First-principles data

Calculations on phosphorus trifluoride in Ama2, orthorhombic (under an applied pressure of 2 GPa) with LDA (remark: doubtful) yield a directionally averaged hole effective mass (harmonic mean) of 5.837 m_0.

With PBEsol, we obtain for Ta5V3 in P4/mmm, tetragonal (+2% (001) biaxial strain) (remark: doubtful) an E_strained − E_unstrained of 10.60 meV/atom.

With PBEsol, we obtain for NbCu3 in Fm-3m a bulk modulus B of 183 GPa.

With PBEsol, we obtain for NbCaBa2Se6 in C2/m, monoclinic an electronic density of states near the Fermi level (within about 0.2 eV) of 0.280 states/eV per atom.

With r2SCAN50, we obtain for Na2SrS2 in P-3m1, trigonal (constrained to the SrAg2S2 lattice) a theoretical band gap of 6.95 eV.

Calculations on InCuMgTe3 in Cm, monoclinic with WC (remark: doubtful: it includes the strain energy of another functional's geometry) yield an enthalpy of formation of -0.35 eV per atom.

With PBEsol, we obtain for SnPb3Se4 in C2/m, monoclinic a cell volume per atom of 27.9 Å3/atom.

With PBEsol+DMFT, we obtain for Fe2Ni5Mn in I4/mmm, tetragonal a largest screened d-shell local moment in the paramagnetic phase of 3.374 μ_B and a max. d-shell μ_inst of 3.566 μ_B.

With mBJ, we obtain for AsTaO4 in P-4m2, tetragonal (remark: doubtful) a CBM effective mass of 1.11 m_0.

Calculations on Al2NiIr2FeHf2 in P-4m2, tetragonal with r2SCAN yield an electronic density of states near the Fermi level (within about 0.2 eV) of 0.422 states/eV per atom and a spin polarization P close to the Fermi level of 36.08 %.

Calculations on Co5FePt6 in Immm, orthorhombic with PBEsol+DMFT yield a theoretical band gap of 0.00 eV.

With HSE06, we obtain for AuSr2P in R3m, rhombohedral a cell volume per atom of 32.5 Å3/atom.

With PBEsol, we obtain for ScTaO4 in P21 (+4.5% shear strain between [100] and [010]) a CBM effective mass of 1.99 m_0.

With rev-vdW-DF2, we obtain for Fe4STe3 in P4mm, tetragonal (+4.5% (001) biaxial strain) a unit cell dimension a of 3.798 angstrom, a length of lattice vector c of 11.70 angstrom, a mass density of 6.280 g/cm3, a nearest-neighbor distance averaged over all atoms of 2.415 angstrom, a smallest first-neighbour distance of tellurium of 2.490 angstrom and a maximum first-shell Te–neighbour separation r_max of 2.585 angstrom.

Calculations on SnSc6GeS4 in C2/m, monoclinic with HSEsol yield an electronic density of states near the Fermi level (within about 0.4 eV) of 0.406 states/eV per atom.

Calculations on Pt2Cu3 in I4/mmm with HSE06 yield a c33 of 168.6 GPa, a c44 of 99.82 GPa, a Hill-averaged Poisson ratio of 0.373, an aggregate compressional wave velocity VP of 4.060 km/s, an isotropic aggregate VS of 1.825 km/s and a Debye temperature derived from elastic moduli of 259.0 K.